At the GLLB-SC level, a nanosheet of indium(I) iodide (InI) shows a reciprocal of the direction-averaged inverse hole effective mass of 0.429 m_e.